First-principles data

Q: What does r2SCAN meta-GGA give for a Zn atom (bonded to 4 O; 2.74 Å from the defect) at interstitial H (charge -1; as H on metal; nearest metals In at 1.8 Å, In at 2.0 Å, Ga at 2.7 Å, Zn at 2.7 Å and Zn at 3.0 Å) in InGaZnO4 (amorphous) (remark: not checked against measurements; a learned potential made the glass; usually not the lowest form at this charge; includes a lasting rearrangement of the glass; without the cell's charged background, about 0.2 eV higher per unit of positive charge; with the core hole its sign may differ)?
A: The initial-state Zn 1s binding-energy shift (relative to its element's mean in the defect-free film) is 0.10 eV and the initial-state Zn 1s binding-energy shift (relative to the same atom without the defect) is 0.07 eV.

Task: estimate the r2SCAN meta-GGA result for a Zn atom (bonded to 4 O; 3.08 Å from the defect) at interstitial H (charge -1; as a hydroxyl; nearest metals Zn at 2.4 Å, Zn at 2.5 Å, Zn at 2.6 Å, In at 2.8 Å and Zn at 3.1 Å) in a-In–Ga–Zn–O with cation ratio In:Ga:Zn = 1:1:2 (remark: not checked against measurements; a learned potential made the glass; it may ionize in a larger cell; metals trap two of the electrons, and in HSE06 such forms are almost never as stable as charge +1; without the cell's charged background, about 0.2 eV higher per unit of positive charge; with the core hole its sign may differ).
Answer: initial-state Zn 1s binding-energy shift (relative to its element's mean in the defect-free film) -0.07 eV and initial-state Zn 1s binding-energy shift (relative to the same atom without the defect) -0.04 eV

Task: estimate the r2SCAN meta-GGA result for a Zn atom (bonded to 4 O; 3.71 Å from the defect) at an O vacancy holding one H (charge -1; as H on metal; the missing O was bonded to 1 In, 1 Ga and 2 Zn; nearest metals Ga at 1.9 Å, Zn at 2.0 Å, Zn at 2.3 Å, In at 2.9 Å and Zn at 3.5 Å) in a-In–Ga–Zn–O with cation ratio In:Ga:Zn = 1:3:6 (remark: not checked against measurements; a learned potential made the glass; it may ionize in a larger cell; metals trap two of the electrons, and in HSE06 such forms are almost never as stable as charge +1; without the cell's charged background, about 0.2 eV higher per unit of positive charge; with the core hole its sign may differ).
Answer: initial-state Zn 1s binding-energy shift (relative to its element's mean in the defect-free film) 0.04 eV and initial-state Zn 1s binding-energy shift (relative to the same atom without the defect) 0.12 eV

Task: estimate the r2SCAN meta-GGA result for a Zn atom (neighbours O at 1.84, 1.87 and 1.92 Å; nearest metal Zn at 2.89 Å; 2.66 Å from the defect) at an O vacancy (charge +2; the missing O was bonded to 3 In and 2 Zn; nearest metals In at 2.5 Å, In at 2.5 Å, Zn at 2.5 Å, In at 2.6 Å and Zn at 2.7 Å) in amorphous indium zinc oxide with an atomic In:Zn ratio of 1:5 (remark: not checked against measurements; a learned potential made the glass; without the cell's charged background, about 0.2 eV higher per unit of positive charge; with the core hole its sign may differ).
Answer: initial-state Zn 1s binding-energy shift (relative to its element's mean in the defect-free film) 0.78 eV and initial-state Zn 1s binding-energy shift (relative to the same atom without the defect) 0.98 eV

Q: What does r2SCAN meta-GGA give for a Zn atom (neighbours O at 1.96, 1.96, 1.97 and 2.03 Å; nearest metal Zn at 2.87 Å) in a-In–Ga–Zn–O with cation ratio In:Ga:Zn = 1:1:4 (defect-free quenched configuration #3) (remark: not checked against measurements; a learned potential made the glass)?
A: The initial-state Zn 1s binding-energy shift (relative to its element's mean in the defect-free film) is -0.05 eV.

Task: estimate the r2SCAN meta-GGA result for a Zn atom (bonded to 5 O; 3.98 Å from the defect) at an O vacancy (charge 0; the missing O was bonded to 1 In, 1 Ga and 2 Zn; nearest metals Ga at 1.5 Å, In at 2.0 Å, Zn at 2.1 Å, Zn at 2.8 Å and Zn at 2.9 Å) in a-In–Ga–Zn–O with cation ratio In:Ga:Zn = 5:1:6 (remark: not checked against measurements; a learned potential made the glass; with the core hole its sign may differ).
Answer: initial-state Zn 1s binding-energy shift (relative to its element's mean in the defect-free film) -0.16 eV and initial-state Zn 1s binding-energy shift (relative to the same atom without the defect) -0.46 eV

Q: What does r2SCAN meta-GGA give for a Zn atom (bonded to 4 O; 3.83 Å from the defect) at an O vacancy (charge 0; the missing O was bonded to 2 In and 1 Ga; nearest metals Ga at 1.6 Å, In at 1.7 Å, In at 2.2 Å, Zn at 3.8 Å and In at 3.9 Å) in amorphous In-Ga-Zn oxide (In:Ga:Zn = 2:1:1) (remark: not checked against measurements; a learned potential made the glass; with the core hole its sign may differ)?
A: The initial-state Zn 1s binding-energy shift (relative to its element's mean in the defect-free film) is 0.10 eV and the initial-state Zn 1s binding-energy shift (relative to the same atom without the defect) is -0.03 eV.

Task: estimate the r2SCAN meta-GGA result for a Zn atom (bonded to 4 O; 3.72 Å from the defect) at an O vacancy holding one H (charge -1; as H on metal; the missing O was bonded to 1 In and 3 Zn; nearest metals Zn at 1.5 Å, Zn at 1.8 Å, In at 2.0 Å, Zn at 2.5 Å and Zn at 3.1 Å) in amorphous indium zinc oxide with an atomic In:Zn ratio of 1:3 (remark: not checked against measurements; a learned potential made the glass; it may ionize in a larger cell; metals trap two of the electrons, and in HSE06 such forms are almost never as stable as charge +1; without the cell's charged background, about 0.2 eV higher per unit of positive charge; with the core hole its sign may differ).
Answer: initial-state Zn 1s binding-energy shift (relative to its element's mean in the defect-free film) -0.26 eV and initial-state Zn 1s binding-energy shift (relative to the same atom without the defect) -0.03 eV

Q: What does r2SCAN meta-GGA give for a Zn atom (neighbours O at 1.91, 1.94, 1.97 and 1.99 Å; nearest metal Ga at 2.85 Å) in a-In–Ga–Zn–O with cation ratio In:Ga:Zn = 1:2:1 (defect-free quenched configuration #4) (remark: not checked against measurements; a learned potential made the glass)?
A: The initial-state Zn 1s binding-energy shift (relative to its element's mean in the defect-free film) is -0.24 eV.

Q: What does r2SCAN meta-GGA give for a Zn atom (bonded to 5 O; to 4 O without the defect; 3.61 Å from the defect) at an O vacancy holding one H (charge -1; as H on metal; the missing O was bonded to 3 In and 1 Ga; nearest metals Ga at 1.6 Å, In at 2.2 Å, In at 2.4 Å, In at 2.5 Å and Ga at 3.4 Å) in a-In–Ga–Zn–O with cation ratio In:Ga:Zn = 2:1:2 (remark: not checked against measurements; a learned potential made the glass; the structure isn't a minimum in HSE06; it may ionize in a larger cell; metals trap two of the electrons, and in HSE06 such forms are almost never as stable as charge +1; without the cell's charged background, about 0.2 eV higher per unit of positive charge; with the core hole its sign may differ)?
A: The initial-state Zn 1s binding-energy shift (relative to its element's mean in the defect-free film) is 0.40 eV and the initial-state Zn 1s binding-energy shift (relative to the same atom without the defect) is 0.06 eV.